CdZn3Se3Te (R3m)
functional: HISS
K0: 60 GPa

triclinic La2S3Se2TeTl3Y (P1, #1)
functional: PBEsol
K0: 39 GPa

trigonal Li2S2Sr (P-3m1, #164)
functional: vdW-DF3-opt2
K0: 46 GPa

tetragonal CdI4Li2 (P-42m, #111)
functional: PBEsol
K0: 12 GPa

tetragonal C5MoTi4 (I4/m, #87)
functional: PET-OMAD-S (machine-learned potential)
K0: 271 GPa

TiVZn4 (P4/mmm)
functional: MACE-MPA-0 (machine-learned potential)
K0: 102 GPa

trigonal AsGaIn2Sb2 (P3m1, #156)
functional: SG4
K0: 50 GPa

tetragonal Ni2O7PbSn2 (I4/mmm, #139)
functional: SevenNet-0 (machine-learned potential)
remark: not the ground state
K0: 155 GPa

tetragonal Al4As4InSb (I-4m2, #119)
functional: PET-MAD-S 1.6 (machine-learned potential)
K0: 61 GPa

Be2CdZnS4 (P3m1)
functional: MACE-MPA-0 (machine-learned potential)
K0: 71 GPa

tetragonal Sc2ZnZr (P4/mmm, #123)
functional: PBEsol
K0: 78 GPa

triclinic Bi2SSeTe2 (P-1, #2)
functional: rev-vdW-DF2
K0: 25 GPa

rhombohedral Ag2Zn3 (R-3m, #166)
functional: PBEsol
K0: 111 GPa

hexagonal Al2CaNi3 (P6/mmm, #191)
functional: PBEsol
K0: 116 GPa

orthorhombic As2Ga5P2Sb (Imm2, #44)
functional: PET-OMAD-S (machine-learned potential)
K0: 65 GPa

tetragonal Br2LiNa (P4/mmm, #123)
functional: PBEsol
K0: 25 GPa